crystal & space group & system & theory & remark & result \\
\hline
ThRb$_{2}$F$_{6}$ & #189 & praseodymium-for-thorium substitution & r²SCAN with HSE06 band edges & further charges may be stable & unpaired electron count excluding 4f shells at charge 0 1; unpaired electron count excluding 4f shells at charge -1 0.00 \\
CaMg2Bi2 & P-3m1 & Pm on Ca's site & r²SCAN+rVV10 with HSE06 band edges & further charges may be stable & unpaired electron count excluding 4f shells at charge +1 0.00; unpaired electron count excluding 4f shells at charge 0 1 \\
HoCuS$_2$ & No. 62 & Ho$_{\mathrm{i}}$ center & r²SCAN with HSE06 band edges & - & unpaired electron count excluding 4f shells at charge +3 0.00; unpaired electron count excluding 4f shells at charge +2 1; unpaired electron count excluding 4f shells at charge 0 1 \\
Na$_3$NdSc$_2$Te$_6$ & No. 12 & Na$_{\mathrm{Nd}}$ center & r²SCAN+rVV10 with HSE06 band edges & further charges may be stable & unpaired electron count excluding 4f shells at charge -1 1; unpaired electron count excluding 4f shells at charge -2 0.00 \\
double perovskite Sr$_2$DyNbO$_6$ & - & Zr$_{\mathrm{Dy}}$ center & r²SCAN with HSE06 band edges & further charges may be stable & unpaired electron count excluding 4f shells at charge +1 0.00; unpaired electron count excluding 4f shells at charge 0 1 \\
TbErAg$_2$Se$_4$ & No. 35 & Mn$_{\mathrm{Er}}$ center & r²SCAN with HSE06 band edges & further charges may be stable & unpaired electron count excluding 4f shells at charge -1 5 \\
CaIn$_2$F$_8$ & No. 12 & Nd$_{\mathrm{Ca}}$ center & r²SCAN with HSE06 band edges & - & unpaired electron count excluding 4f shells at charge +1 0.00; unpaired electron count excluding 4f shells at charge 0 1; unpaired electron count excluding 4f shells at charge -1 0.00 \\
K2MgH4 & I4/mmm & Sm on K's site & r²SCAN with HSE06 band edges & - & unpaired electron count excluding 4f shells at charge +2 0.00; unpaired electron count excluding 4f shells at charge +1 1; unpaired electron count excluding 4f shells at charge 0 2 \\
ErBi$_2$O$_4$Cl & No. 123 & Mg$_{\mathrm{Er}}$ center & r²SCAN with HSE06 band edges & - & unpaired electron count excluding 4f shells at charge +1 0.00; unpaired electron count excluding 4f shells at charge 0 1; unpaired electron count excluding 4f shells at charge -1 0.00 \\
NaPrTe$_2$ & No. 227 & substitutional vanadium on the Pr site & r²SCAN+rVV10 with HSE06 band edges & - & unpaired electron count excluding 4f shells at charge +1 1; unpaired electron count excluding 4f shells at charge 0 2; unpaired electron count excluding 4f shells at charge -1 3 \\
LiTiF$_5$ & No. 15 & Pm$_{\mathrm{Li}}$ center & r²SCAN with HSE06 band edges & further charges may be stable & unpaired electron count excluding 4f shells at charge +2 0.00; unpaired electron count excluding 4f shells at charge +1 1 \\
RbCdCl3 & Pnma & Tm on Cd's site & r²SCAN+rVV10 with HSE06 band edges & further charges may be stable & unpaired electron count excluding 4f shells at charge +1 0.00; unpaired electron count excluding 4f shells at charge 0 1 \\
BaGeSi$_3$O$_9$ & No. 188 & Pr$_{\mathrm{Ba}}$ center & r²SCAN with HSE06 band edges & - & unpaired electron count excluding 4f shells at charge +1 0.00; unpaired electron count excluding 4f shells at charge 0 1; unpaired electron count excluding 4f shells at charge -1 0.00 \\
Al$_2$CS & No. 115 & Er$_{\mathrm{Al}}$ center & r²SCAN with HSE06 band edges & - & unpaired electron count excluding 4f shells at charge +2 0.00; unpaired electron count excluding 4f shells at charge +1 1; unpaired electron count excluding 4f shells at charge 0 0.00 \\
Sr$_2$NdTaO$_6$ & No. 14 & Ta$_{\mathrm{Nd}}$ center & r²SCAN with HSE06 band edges & - & unpaired electron count excluding 4f shells at charge +2 0.00; unpaired electron count excluding 4f shells at charge +1 1; unpaired electron count excluding 4f shells at charge -1 3 \\
ZrCuKS$_{3}$ & #63 & holmium-for-copper substitution & r²SCAN with HSE06 band edges & further charges may be stable & unpaired electron count excluding 4f shells at charge +2 0.00; unpaired electron count excluding 4f shells at charge +1 1 \\
MgCdSi$_2$P$_4$ & No. 82 & Dy$_{\mathrm{Cd}}$ center & r²SCAN with HSE06 band edges & - & unpaired electron count excluding 4f shells at charge +1 0.00; unpaired electron count excluding 4f shells at charge 0 1 \\
HfSnO$_4$ & No. 65 & Er$_{\mathrm{Hf}}$ center & r²SCAN with HSE06 band edges & further charges may be stable & unpaired electron count excluding 4f shells at charge 0 1; unpaired electron count excluding 4f shells at charge -1 0.00 \\
Mg2SnSiP4 & I-4 & Pr on Mg's site, site 2c at 0 0.5 0.25 & r²SCAN with HSE06 band edges & - & unpaired electron count excluding 4f shells at charge +1 0.00; unpaired electron count excluding 4f shells at charge 0 1; unpaired electron count excluding 4f shells at charge -1 0.00 \\
chalcopyrite AgAlS2 & I-42d & Sm on Ag's site & r²SCAN with HSE06 band edges & - & unpaired electron count excluding 4f shells at charge +2 0.00; unpaired electron count excluding 4f shells at charge +1 1; unpaired electron count excluding 4f shells at charge 0 0.00 \\